First-principles data

Calculations on V_O near the Si₄O₅N₂/Si(001) interface (at a depth of 2.8 Å in amorphous Si₄O₅N₂ from interface 1, 2-fold coordinated by Si) with r2SCAN (remark: one site in one model; includes a wider rearrangement of the stack; not converged with the cell's size; the same calculation in HSE06 missed its lab check) yield a U_eff = E(q+1) + E(q−1) − 2E(q) at q = +1 of -0.34 eV. With ωB97M-V//ωB97X-D3(BJ), we obtain for gaseous SnCl3(NEtMe) (name: trichloro(ethylmethylamido)tin) (remark: not checked against measurements) a vertical ionization energy of 8.90 eV, an E(neutral) − E(anion) with both at the neutral equilibrium geometry of 0.44 eV, an electron affinity (adiabatic) of 1.94 eV and a vertical photodetachment energy of the anion of 3.24 eV. With HSE06 on r²SCAN geometries, we obtain for an O atom (neighbours Zn at 2.11 Å (which has 4 O), In at 2.17 Å (4 O), In at 2.31 Å (6 O), In at 2.35 Å (6 O), In at 2.54 Å (4 O); 2.87 Å from the defect) at an O vacancy (charge +1; the missing O was bonded to 4 In; nearest metals In at 1.9 Å, In at 2.0 Å, In at 2.5 Å, Zn at 2.9 Å and In at 3.0 Å) in amorphous In-Zn-O with In:Zn = 1:2 (remark: not checked against measurements; a learned potential made the glass; it may ionize in a larger cell; this form is never the stable one in HSE06) a ¹⁷O isotropic hyperfine coupling constant of -96.0 MHz, a principal value of A(¹⁷O) with the smallest magnitude of -75.0 MHz, a principal ¹⁷O HFCC (middle in magnitude) of -77.0 MHz and a ¹⁷O hyperfine principal value (largest in magnitude) of -135 MHz. Calculations on the reaction of adsorbed AlH(CH₃)₂Br with adsorbed TiBr₃ to give adsorbed Al(CH₃)₂Br and adsorbed TiHBr₃ on Al-terminated γ-TiAl(110) with rev-vdW-DF2 (remark: this method missed its lab check; a bond is so stretched that an adsorbate may be little more than its pieces; close to its periodic image, so may depend on the cell's size; the barrier may be far too high, as the path may not begin at the reactant's lowest pose; only an estimate, as no saddle converged) yield a reaction barrier referenced to the separately adsorbed reactants of 0.45 eV. Calculations on the gas-phase reaction SiCl2(py) → SiCl2 + pyridine (py: pyridine) with a collision-limit estimate on r²SCAN-D4//PBE0-D3(BJ) (remark: not checked against measurements) yield a log10 of the upper limit to the high-pressure-limit rate constant (s⁻¹) at 200 °C of 6.8, a log10 of the upper limit to the high-pressure-limit rate constant (s⁻¹) at 300 °C of 8.8 and a log10 of the upper limit to the high-pressure-limit rate constant (s⁻¹) at 400 °C of 10.2. Calculations on Rh thermal ALD on Rh(111) (precursor: Rh(C5H4Et)(CO)2, reactant: O₃) (doses: 10 Pa for 2 s then 100 Pa for 10 s, with 5 s purges) with a mean-field microkinetic model on RPBE//rev-vdW-DF2 (worse than guessing on published processes) (remark: this model missed its lab check; the model has no sink for the precursor's carbon, so any that stays limits growth; unlimited, CVD-like growth from an endless supply of gas, with solid C favoured) yield a net Rh loading per cycle at T = 200 °C of 520 atoms/nm², a net Rh loading per cycle at T = 300 °C of 1500 atoms/nm² and a net Rh loading per cycle at T = 400 °C of 910 atoms/nm². Calculations on the dissociation of InHF into InH and F in the gas phase with ωB97M-V//ωB97X-D3(BJ) (remark: not checked against measurements) yield a 0 K bond dissociation energy of 3.58 eV. With transition-state theory on PBE0-D3(BJ) on r²SCAN+rVV10 geometries, we obtain for one N2 molecule in low-density amorphous SiO₂ (remark: not checked against measurements; the glass is a bond-switching model; uncertain by an order of magnitude or more; a real film may be far more permeable; in some cells one of the path's saddles is unconfirmed, so the barrier may be too low, or the top is approximate, as no saddle converged, or what the saddle joins is unconfirmed, or the barrier is only a lower bound for its path) a common logarithm of the infinite-dilution permeability in mol m⁻¹ s⁻¹ Pa⁻¹ at T = 25 °C (median of 5 supercells) of -14.1, a common logarithm of the infinite-dilution permeability in mol m⁻¹ s⁻¹ Pa⁻¹ at T = 200 °C (median of 5 supercells) of -14.0, a common logarithm of the infinite-dilution permeability in mol m⁻¹ s⁻¹ Pa⁻¹ at T = 400 °C (median of 5 supercells) of -13.9 and a common logarithm of the infinite-dilution permeability in mol m⁻¹ s⁻¹ Pa⁻¹ at T = 900 °C (median of 5 supercells) of -13.7. With HSE06, we obtain for In adatom on a freestanding 2H-MoTe₂ monolayer (remark: not checked against measurements) a binding energy of the free neutral atom to the sheet (positive if bound) of 1.10 eV. Calculations on a Zn atom (neighbours O at 1.95, 1.99 and 2.07 Å; H at 1.61 Å; nearest metal Zn at 2.79 Å; 1.61 Å from the defect) at interstitial H (charge -1; as H on metal; nearest metals Zn at 1.6 Å, In at 2.1 Å, Ga at 2.7 Å, Zn at 2.8 Å and In at 3.2 Å) in amorphous phase of In-Ga-Zn-O with 2:1:1 cation stoichiometry with LAK on r²SCAN geometries (remark: such values missed their lab check; a learned potential made the glass; usually not the lowest form at this charge) yield a ⁶⁷Zn quadrupole coupling C_Q (eQV_zz/h) of 23.4 MHz and a quadrupolar asymmetry parameter ηQ of 0.17. With HSE06 ΔSCF on r²SCAN geometries, we obtain for an In atom (neighbours O at 2.10, 2.13, 2.18, 2.34 and 2.46 Å; H at 1.92 Å; nearest metal In at 3.07 Å; 1.92 Å from the defect) at an O vacancy holding two H (charge +2; as one H on metal and a hydroxyl; the missing O was bonded to 2 In and 2 Zn; nearest metals In at 2.2 Å, In at 2.6 Å, Zn at 2.7 Å, Zn at 3.0 Å and In at 3.8 Å) in amorphous phase of In-Ga-Zn-O with 2:1:2 cation stoichiometry (remark: not checked against measurements; a learned potential made the glass; the structure isn't a minimum in HSE06; without the cell's charged background, about 0.2 eV higher per unit of positive charge) an In 3d BE shift vs. mean In BE of the defect-free film of 0.17 eV. Calculations on the gas-phase reaction PEt3 + H2O → PEt2(OH) + C2H6 with transition-state theory on PBE0-D3(BJ) (remark: not checked against measurements; the barrier from the reactants' complex may be much higher) yield a log10 of the pseudo-first-order rate constant in s⁻¹ at 100 Pa of co-reactant and 200 °C of -30.2, a log10 of the pseudo-first-order rate constant in s⁻¹ at 100 Pa of co-reactant and 300 °C of -24.4 and a log10 of the pseudo-first-order rate constant in s⁻¹ at 100 Pa of co-reactant and 400 °C of -20.3. Calculations on the gas-phase reaction Te(NEtMe)2 → Te(NEtMe) + NEtMe with a collision-limit estimate on CCSD(T)//PBE0-D3(BJ) (remark: not checked against measurements) yield a log10 of the upper limit to the high-pressure-limit rate constant (s⁻¹) at 200 °C of 1.0, a log10 of the upper limit to the high-pressure-limit rate constant (s⁻¹) at 300 °C of 4.4 and a log10 of the upper limit to the high-pressure-limit rate constant (s⁻¹) at 400 °C of 6.8. With LAK on r²SCAN geometries, we obtain for an O atom (bonded to 2 Ga and 2 Zn at 1.87 to 2.26 Å) in amorphous Ga-Zn-O with Ga:Zn = 5:1 (quenched structure 1, no defects) (remark: such values missed their lab check; a learned potential made the glass) an oxygen-17 quadrupolar coupling C_Q of 3.26 MHz. Calculations on the reactant complex of the gas-phase protolysis NbCl5 + HCOOH → Nb(HCOO)Cl4 + HCl (singlet) with ωB97X-D3(BJ) yield a molar entropy at 298 K and 1 bar referenced to the isolated reactants of -156.5 J/(mol K) and a sum of Hirshfeld charges on the atoms of the first reactant of -0.16 e. Calculations on interstitial H in amorphous In-Ga-Zn oxide (In:Ga:Zn = 1:4:1) (charge -1, with H bonded to Ga at 1.56 Å, and 2.51 Å from the nearest O) with r2SCAN (remark: a learned potential made the glass; this method's wavenumbers just missed their lab check) yield a highest-frequency H vibrational mode (harmonic) of 1889 cm⁻¹ and a q_Bader(H) of -0.44 e. With PBEsol, we obtain for wurtzite-structure AlN with 16.7% of its cation sites occupied by Er (zero pressure, one Al₄₀Er₈N₄₈ SQS) a stiffened longitudinal acoustic velocity along c of 8.03 km/s. Calculations on atomic Cl adsorbed on bare anatase TiO2(001) (0.78/nm² coverage) with rev-vdW-DF2//r²SCAN+rVV10 (remark: not checked against measurements; the real surface's reconstruction is left out; a bond of the surface opens) yield an Ead (negative values indicate attraction to the surface) of -1.50 eV and an adsorption energy using one-half the total energy of free Cl₂ as the zero of -0.08 eV. Calculations on P at the coherent interface of Rh(111) with Ru(0001) (substituting for Rh 3.3 Å from the interface plane, one solute atom per 0.75 nm², matched at 1:1 surface cells, rotated by 0°, Ru strained by -0.6% and -0.6%) with r2SCAN (remark: not checked against measurements; an idealized interface, with no sites tried inside the Ru) yield a segregation energy relative to a substitutional site in bulk Rh (negative = favorable segregation) of -0.02 eV. With r²SCAN-D4//ωB97X-D3(BJ), we obtain for the gas-phase insertion Al(CH3)2Cl + SiH2 → Al(SiH2Cl)(CH3)2 an enthalpy of reaction at 298 K of -163.8 kJ/mol. Calculations on a surface Ir atom (bonded to 9 Ir, and to I of the adsorbate; 1.2 Å below the adsorbate-free surface's top heavy atom; one of 3 alike) beside intact adsorbed HfI4 on (111) surface of iridium with 25% of its fcc hollows occupied by oxygen in a 2×2 superstructure (adsorption density 0.98 nm⁻²) with PBEsol ΔSCF on r²SCAN+rVV10 geometries (remark: its lab check passed, but had no case like this; partly dissociated, with a bond stretched by over 18%; at best metastable, as a reacted form is lower; a bond of the surface opens) yield a binding energy of the Ir 4f7/2 photoemission line (zero at the Fermi level, calibrated using one measured line) of 60.38 eV and a ΔEB(Ir 4f7/2) relative to the substrate line of -0.43 eV. With ωB97M-V/SMD//B3LYP-D4, we obtain for the intermediate minimum along the reaction coordinate for Ga–N scission by HCl in the water-solvated GaN model cluster Ga(OH)₂(H₂O)-NH₂ (3 further explicit waters, etchant at 1 mol/L, its parts already together, a path on which the metal first binds the new group; at this point: with the bond whole and a new group other than water on the metal) a Ga-N WBO (bond to leaving group) of 0.50, an IAO atomic charge at the Ga centre of 1.23 e, a partial charge on the leaving nitrogen from intrinsic atomic orbital analysis of -0.79 e and a Wiberg bond order (WBO) of the new gallium–chlorine bond of 0.84. Calculations on interstitial O in amorphous Ga-Zn oxide (Ga:Zn = 1:5) (at a site where it rests at charge 0 as a peroxide ion, with O bonded to Zn at 1.93 Å, Zn at 2.08 Å, and O bonded to Zn at 1.94 Å, Zn at 1.98 Å, Fermi level at the conduction band minimum, against ½O2) with DD-PBE0 (remark: a learned potential made the glass; not checked against measurements, and a related check on crystals missed; one site in one model) yield a formation energy in charge state 0 of 0.83 eV. With PBEsol on r²SCAN geometries, we obtain for the recoil ejection of SiCl3 from the surface of slab of Si(100)-(2×1) with each dimer atom capped by one H and HCl subsequently added at an areal density of 5.1 nm⁻² (recoil group: whole SiCl₃, direction: outward normal, surface attachment: 1 Si-Si bond, depth of group's Si below highest atom: 1.07 Å, cell: 1.18 nm², temperature: 0 K) (remark: the same calculation in r2SCAN missed its lab check on differences between elements' cohesive energies) a single-point removal energy of neutral SiCl₃ with no geometry optimization of 3.01 eV. With ωB97M-V/SMD//B3LYP-D4, we obtain for the reaction Si(CH₃)₃(OSi(OH)₃) + HF → SiF(CH₃)₃ + Si(OH)₄ in aqueous solution (undissociated species, c = 1 mol/L, pure H2O as implicit solvent only) (remark: checked against only a few measurements; the continuum hydrates HF too weakly) a Gibbs free energy of reaction at 25 °C of -38.7 kJ/mol and a ΔrE (electronic) of -29.1 kJ/mol. Calculations on tetragonal P42/nmc HfO₂ with Y substituting 6.25% of the cation sites and charge-compensating vacancies on 1.56% of the O sites (lattice-matched to the polar phase's (001) plane under 0% biaxial strain, own minimum-energy orientation, cation disorder from a single Hf₃₀Y₂O₆₃ SQS) with r²SCAN+rVV10 (remark: the tetragonal cell is distorted, and is tetragonal only on average) yield a mean BEC of Y of 3.96 e, a mean BEC of Hf of 5.19 e and a mean BEC of O of -2.60 e. With r²SCAN+rVV10//rev-vdW-DF2, we obtain for CH₃O adlayer on Si-terminated TiSi₂ (C54) (111) (slab cell with a surface area of 1.36 nm²) (remark: not checked against measurements; the surface itself rearranges; at best metastable in rev-vdW-DF2; may be far too high, as forms that rebuild the surface were set aside) an adlayer formation energy per adsorbate at 12.5 nm⁻², from CH₄(g), H₂O(g) and H₂(g) of 0.60 eV and an adlayer formation energy per adsorbate at 13.2 nm⁻², from CH₄(g), H₂O(g) and H₂(g) of 0.80 eV. With rev-vdW-DF2, we obtain for the decomposition of adsorbed Al(acac)I2 to adsorbed AlI₂ and an adsorbed acetylacetonate ligand on the Al/Ni-terminated (110) surface of NiAl (acac: acetylacetonate) (remark: this method missed its lab check; the path may rise further; only an estimate, as no saddle converged; further bonds break past the saddle) a forward activation barrier from the adsorbed reactant of 0.58 eV and a transition-state level on the energy profile, with the gas-phase reactant as zero of -0.50 eV. With RPBE on r²SCAN geometries, we obtain for Ti monovacancy in a-Ti₄₂Si₈N₅₀ (averaged over sites) (remark: not checked against measurements; a learned potential made the glass; sites were chosen for an easy hop of the host's atom) an E_f (vs. bulk Ti) of 3.02 eV. Calculations on Fe on Si's site in 3C-SiC in F-43m (charge -1, 5 unpaired electrons, no free-carrier scattering, 1e20 defects/cm³) with r²SCAN + T-matrix and Boltzmann transport (remark: this method missed its lab check on dopants that give free carriers; the defect's scattering is probably a little low; leaves out scattering by the defect's spin or reorientation; may not be converged in the phonon mesh) yield a lattice thermal conductivity at 300 K with defect scattering from force-constant changes only of 354 W/m·K. With r²SCAN-D4//ωB97X-D3(BJ), we obtain for the gas-phase ion-pair formation e⁻ + SnPhCl3 → SnCl3⁻ + Ph⁺ + e⁻ (remark: not checked against measurements) a 0 K thermochemical threshold energy of 7.21 eV. Calculations on an isolated pair of neutral Nb and Cd atoms (lowest electronic state found, head-on collision, by centre-of-mass energy) with scalar-relativistic r²SCAN (remark: not checked against measurements) yield a classical turning point at 1000 eV of 0.694 Å and a classical turning point at 3000 eV of 0.4911 Å.